Calculated properties

## NaCl-type MgO–BeO superlattice with (001) orientation, repeated bilayers of 2 and 2 cation planes, free of stress, P4/nmm symmetry, pseudocubic axes chosen so that a ≤ b
PBEsol on r²SCAN+rVV10 geometries results
remark: not checked against measurements; the rock-salt cell is probably only metastable; the structure is a saddle, not a minimum
⟨Z*aa⟩ of O: -2.12 e
average Born effective charge of O along the b axis: -2.12 e
mean O Born charge Z* parallel to the c axis: -2.08 e

## Sc/Nb co-doped tetragonal HfO2 (P42/nmc) with 6.25% Sc and 6.25% Nb on the cation sites, no applied stress, one SQS realization with cell contents Hf28Sc2Nb2O64
HSE06 results
remark: not checked against measurements; the tetragonal cell is distorted, and is tetragonal only on average
computed band-gap energy (counting any defect levels): 4.99 eV

## P21/c-phase HfO2 with 3.12% of cation sites Gd, 3.12% of cation sites Sc and 1.56% of O sites vacant to compensate charge, no applied stress, one SQS realization with cell contents Hf30GdScO63
r²SCAN+rVV10 results
remark: not checked against measurements
shortest edge length of the pseudo-cubic unit cell: 5.108 Å
median of the three pseudocubic lattice parameters: 5.194 Å
long-axis lattice parameter of the pseudocubic cell: 5.263 Å

## an isolated pair of neutral B and Sb atoms, lowest electronic state found, classical scattering by the repulsive part of the potential, by centre-of-mass energy
scalar-relativistic PBE0 results
remark: not checked against measurements
cross section for momentum transfer at an energy of 100 eV: 2.66 Å²
cross section for momentum transfer at an energy of 300 eV: 1.49 Å²
cross section for momentum transfer at an energy of 1000 eV: 0.694 Å²
cross section for momentum transfer at an energy of 3000 eV: 0.293 Å²

## H-covered Ru(0001) (θ = 1 ML, fcc sites), N atom (bonded to 2 C and Hf; N-C 1.45 Å, N-Hf 2.14 Å) of intact adsorbed Hf(NMe2)4, adsorbed at a surface density of 0.99 × 10¹⁴ per cm²
r²SCAN ΔSCF on r²SCAN+rVV10 geometries results
remark: not checked against measurements; partly dissociated, with a bond stretched by over 18%; a bond of the surface opens
N 1s CLS (reference: N bonded to 2 C and Hf in gaseous Hf(NMe2)4, adsorbate-free surface WF added): -0.77 eV
initial-state term of the nitrogen 1s core-level shift (CLS) after adding the adsorbate-free surface's work function, taking nitrogen bonded to 2 C and Hf in an isolated Hf[N(CH₃)₂]₄ molecule as zero: 1.79 eV
final-state (screening) part of the N 1s shift (relative to N bonded to 2 C and Hf in gaseous Hf(NMe2)4, after adding the adsorbate-free surface's work function): -2.56 eV

## amorphous InGaZnO4 generated with a cooling rate of 3 K/ps, O atom (bonded to 1 In, 2 Ga and 1 Zn; 2.44 Å from the defect) at interstitial H (charge -1; as H on metal; nearest metals Ga at 1.7 Å, Zn at 1.9 Å, Ga at 2.4 Å, Ga at 2.6 Å and Ga at 3.2 Å)
r²SCAN results
remark: such values missed their lab check; a learned potential made the glass; usually not the lowest form at this charge
¹⁷O quadrupole coupling constant (C_Q): 0.74 MHz
η (EFG): 0.50

## hydroxylated α-cristobalite SiO2(101) (4.9 OH/nm², single silanols), etch step (*O)3SiBr + HCl(g) → (*O)3SiCl + HBr(g) (HCl replacing Br), A_cell = 1.63 nm²
RPBE//r²SCAN+rVV10 results
remark: r2SCAN+rVV10 missed its lab check on barriers
activation energy from the adsorbed state: 1.99 eV
barrier height relative to the separated reactants: 1.86 eV
reverse activation barrier with respect to the adsorbed final state: 1.96 eV

## (01-12) facet of InF3, ligand transfer F* + SiHCl(CH3)2 → Cl* + SiHF(CH3)2, which hands Cl to a top In atom (originally bonded to 6 F), 1.17 nm² slab cell
rev-vdW-DF2//r²SCAN+rVV10 results
remark: not checked against measurements
reactant adsorption energy before reaction (negative means binding): -0.42 eV
energy of reaction between the separated reactants and the separated products: -0.71 eV
reaction energy from the separated reactants to the adsorbed products, before desorption: -1.09 eV
desorption energy of the volatile product: 0.38 eV

## SiCl2(OSiH3) + Cl⁻ channel of DEA to gaseous SiCl3(OSiH3)
PBE0-D3(BJ)//ωB97X-D3(BJ) results
remark: not checked against measurements
thermochemical threshold at 0 K: 1.18 eV

## cubic Nb (niobium metal) (space group Im-3m), free-standing 1.41 nm thick (110) film, number of atomic layers N = 6
r²SCAN results
relaxed interlayer distance between layers 1 and 2 from the top: 2.245 Å
relaxed interlayer distance between layers 2 and 3 from the top: 2.352 Å
relaxed interlayer distance between layers 3 and 4 from the top: 2.334 Å

## arsenic dangling bond with two Ga and one In back-bond neighbors near the interface between Al2O3 and In0.5Ga0.5As(110), 0.6 Å into the In0.5Ga0.5As from interface 1, the upper (110) face of In0.5Ga0.5As against Al2O3, Fermi level at the VBM of In0.5Ga0.5As, against H2 molecules
HSE06 results
remark: one site in one model; the defect moves or rebonds away from this site; not checked against measurements
formation energy of the charge state -1 defect from the hydrogen-passivated site: -0.16 eV

## perovskite SrTiO3 with 1 Hf for Ti in 4 formula units, (001) film at 0% biaxial strain, space group P1, pseudocubic axes a ≤ b, single domain at 0 K and fixed strain
GGA-PBEsol results
remark: the same calculation in r2SCAN+rVV10 missed its lab check; for one orientation of the dopants; the cell is polar, so this may be a frozen ferroelectric's response; r2SCAN+rVV10 missed a lab check of how strain shifts anatase's soft mode; omits the quantum motion that keeps real SrTiO3 non-polar
induced out-of-plane polarisation at a field of 1 MV/cm, in the softer sense: 5.24 μC/cm2
capacitive energy density at 1 MV/cm (E ⊥ film plane, softer bias direction): 2.80 J/cm³

## Si27C18O45H54 model of organosilicate glass (SiCOH) with a methyl-to-silicon ratio of 2:3, one Kr atom, guest at the saddle point, in the migration bottleneck of one glass model, centred 1.78 Å from the nearest atom before gas insertion, tightest contact Kr to H 2.72 Å
r²SCAN+rVV10 results
remark: the glass is a bond-switching model; one of the path's saddles is unconfirmed, so the barrier may be too low
Bader topological charge of Kr: 0.01 e
maximum atomic displacement of the glass: 1.53 Å
strain energy stored in the glass: 0.29 eV

## W (110), bare, tetrakis(ethylmethylamido)hafnium adsorbed on a full inhibitor layer of aniline (bound by aniline → C6H6N* + ½ H2; 2.0 per nm²), in-plane cell area 1.48 nm²
transition-state theory on r²SCAN+rVV10 results
remark: not checked against measurements; with estimated vibrations
Arrhenius activation energy of molecular desorption at 250 °C: 1.06 eV
log10 of the prefactor of molecular desorption in s⁻¹ at 250 °C: 20.4
log10 of the rate constant for non-dissociative desorption in s⁻¹ at 150 °C: 7.8
log10 of the rate constant for non-dissociative desorption in s⁻¹ at 250 °C: 10.3
log10 of the rate constant for non-dissociative desorption in s⁻¹ at 350 °C: 11.9

## SiF2N(CH3)2(ads) → N(CH3)2(ads) + SiF2(ads) on Mo3Si(110) with Si termination
RPBE//rev-vdW-DF2 results
remark: not checked against measurements
reaction energy with each species adsorbed separately: 0.61 eV

## an extra Al atom in amorphous Nb2O5, charge +3, mean over cells' lowest sites
r²SCAN results
remark: a learned potential made the glass
electrons lost by Al according to Bader charge analysis: 2.59 e
total magnetic moment: 0 μB

## HCl-dosed β-Si3N4(0001) with 6.0 nm⁻² NH2 and 6.0 nm⁻² NH, at HCl coverage 5.3 nm⁻², removal of one surface atom as NH3(g), 1.50 nm² slab cell
rev-vdW-DF2//r²SCAN+rVV10 results
remark: not checked against measurements; an upper bound
removal energy of the most easily removed site found, with surface species providing any ligands: 1.04 eV

## 4H-SiC (space group P63mc), interstitial H next to interstitial H, 4H polytype, charge -1, spin 1/2, about C1 symmetry, nucleus: Si with 4 C at 1.88 to 1.89 Å, 3.95 Å from the atom with the most spin
PBEsol on HSE06 geometries results
remark: this charge is never the stable one; the isotropic part lacks core polarization
isotropic hyperfine constant a(²⁹Si): -26.9 MHz
anisotropic HF interaction constant b for ²⁹Si (defined by A∥ = a + 2b): -3.41 MHz

## ZnO (zinc(II) oxide), O-site C (C_O), charge-neutral, N↑ − N↓ = 2
HSE06 results
remark: from a small supercell, whose images affect the defect strongly
minimum principal value of the onsite force-constant tensor Φii of the carbon atom: 6.6 eV/Å²
intermediate principal value of the onsite force-constant tensor Φii of the carbon atom: 6.8 eV/Å²
largest eigenvalue of the on-site force-constant matrix of C: 13.7 eV/Å²

## t-ZrO2:Co (P42/nmc) with 9.38% Co on the cation sublattice and 4.69% charge-compensating V_O on the O sublattice, no applied stress, one SQS realization with cell contents Zr29Co3O61
r²SCAN+rVV10 results
remark: this method missed its lab check
energy relative to the polar orthorhombic Pca2_1 phase: -39.7 meV per formula unit

## gas-phase ion-pair formation e⁻ + GeMeBr3 → GeBr3⁻ + CH3⁺ + e⁻
PBE0-D3(BJ)//ωB97X-D3(BJ) results
remark: not checked against measurements
thermochemical threshold at 0 K: 9.33 eV

## Ir (space group Fm-3m), free-standing 2.32 nm thick (110) film, 17 atomic layers, 300 K, current along [1-10], by projection on atomic spheres
r²SCAN results
relative contribution of atomic layer 1 from the top to the ballistic conductance: 8.4 %
relative contribution of atomic layer 2 from the top to the ballistic conductance: 6.7 %
relative contribution of atomic layer 3 from the top to the ballistic conductance: 5.1 %
relative contribution of atomic layer 4 from the top to the ballistic conductance: 5.3 %
relative contribution of atomic layer 5 from the top to the ballistic conductance: 5.2 %
relative contribution of atomic layer 6 from the top to the ballistic conductance: 5.2 %

## substitutional nitrogen impurity (N_O) in an amorphous oxide of Ga and Zn in the atomic ratio 1:2, where the host O had bonds of 1.85 Å to Ga and 1.97, 2.02 and 2.12 Å to Zn, Fermi level at the bottom of the conduction band, with respect to 1/2 N2 and 1/2 O2
HISS results
remark: a learned potential made the glass; not checked against measurements, and a related check on crystals missed; one site in one model
energy required to form the defect in charge state +1: 7.17 eV
energy required to form the defect in charge state -1: 3.97 eV

## Mo (space group Im-3m), Cu on Mo's site
PBEsol + defect scattering theory results
residual resistivity increase per at.% of defects, dilute limit: 5.40 μΩ cm per at.%